compound; space group; system; theory; calculated band gap [eV]
tetragonal Sr2GaTaO6 (strontium gallium tantalate); I4/m; ε_[001] = -1%, uniaxial; HSE06@PBE; 6.02